Computed values

1. indium phosphide (#216), ordered alloy with C on 1 of 8 P sites, neutral In$_8$P$_7$C supercell, space group F$\bar{4}$3m, (111)[11$\bar{2}$] shear, all other stress components relaxed: RPBE (remark: not checked against measurements; earlier instabilities weren't tested) theoretical strength in shear τ$_{th}$ (first local maximum of the Cauchy stress) 4.06 GPa, engineering shear strain at peak shear stress 36.8 %, change in ideal shear strength relative to the pure host -7.9 %